LDA predicts that tetragonal ordered Si₁.₅Ge₀.₅C (No. 119) (biaxial ε∥ = -4.5%, (001) plane) (remark: doubtful) has a strain energy of 41.07 meV atom⁻¹. GGA-PBEsol gives monoclinic Nb1 O10 Sb2 Ta1 (No. 6) (biaxial ε∥ = +1.5%, (100) plane) (remark: doubtful) a strain energy of 7.347 meV atom⁻¹. r²SCAN gives orthorhombic ordered Hf₀.₅Ti₀.₅O₂ (No. 47) (shear strain of +2.25% between the [001] and [100] directions) a strain energy of 1.991 meV atom⁻¹ and a stress in shear of 2.466 GPa. GGA-PBEsol gives orthorhombic Al1 La1 O3 (No. 74) (biaxial ε∥ = +1.2%, (001) plane) a strain energy of 3.771 meV atom⁻¹ and an avg. in-plane stress (+ = tension) of 4.863 GPa. r²SCAN predicts that rhombohedral ordered Si₀.₅Ge₀.₂₅Sn₀.₂₅ (No. 160) (+1.6% strain applied along the [1-100] axis) has a strain energy of 2.307 meV atom⁻¹ and an applied uniaxial stress (σ > 0 for tension) of 1.926 GPa. PET-OMat-S (machine-learned potential) predicts that hexagonal Ag2 Co1 Cu1 (No. 187) (biaxial ε∥ = +1%, (0001) plane) has a strain energy of 1.833 meV atom⁻¹ and an avg. in-plane stress (+ = tension) of 1.924 GPa. GFN1-xTB (tight binding) predicts that wurtzite InP (No. 186) (uniaxial ε_[0001] = +4.5%, ε⊥ = 0) has a strain energy of 19.89 meV atom⁻¹ and an applied uniaxial stress (σ > 0 for tension) of 5.130 GPa. MACE-MPA-0 (machine-learned potential) gives B1 YN (-3% strain applied along the [110] axis) a strain energy of 12.98 meV atom⁻¹ and an applied uniaxial stress (σ > 0 for tension) of -9.521 GPa. GGA-PBEsol gives thortveitite-type Mg₂As₂O₇ (No. 12) (uniaxial ε_[100] = +1.6%, ε⊥ = 0) a strain energy of 1.106 meV atom⁻¹ and an applied uniaxial stress (σ > 0 for tension) of 2.293 GPa. r²SCAN gives hexagonal Fe3 Ge1 Zr2 (No. 194) (biaxially strained by -3.6% in the (0001) plane, cell otherwise fixed) (remark: doubtful) a strain energy of 49.53 meV atom⁻¹ and an avg. in-plane stress (+ = tension) of -16.19 GPa. SevenNet-l3i5 (machine-learned potential) gives monoclinic Ge3 N8 Si2 Sn1 (No. 6) (biaxial ε∥ = +3.6%, (001) plane) a strain energy of 25.12 meV atom⁻¹ and an avg. in-plane stress (+ = tension) of 8.358 GPa. LDA gives ZrSnO4 (P-3m1) (+0.75% biaxial strain in the (0001) plane) a strain energy of 1.936 meV atom⁻¹ and an avg. in-plane stress (+ = tension) of 3.141 GPa. PET-MAD-S 1.6 (machine-learned potential) predicts that alpha-ZrSi (No. 62) (biaxial ε∥ = -2.4%, (001) plane) has a strain energy of 19.34 meV atom⁻¹ and an avg. in-plane stress (+ = tension) of -7.676 GPa. GGA-PBE gives NiAs-type MoN (+2.25% strain applied along the [0001] axis) (remark: doubtful) a strain energy of 9.811 meV atom⁻¹. r²SCAN predicts that monoclinic Cu3 Ni2 (No. 12) (biaxially strained by -4.5% in the (001) plane, cell otherwise fixed) has a strain energy of 69.96 meV atom⁻¹ and an avg. in-plane stress (+ = tension) of -25.00 GPa. GGA-PBE gives rhombohedral O1 Zr3 (No. 167) (uniaxial ε_[0001] = +1.5%, ε⊥ = 0) a strain energy of 2.612 meV atom⁻¹ and an applied uniaxial stress (σ > 0 for tension) of 3.117 GPa.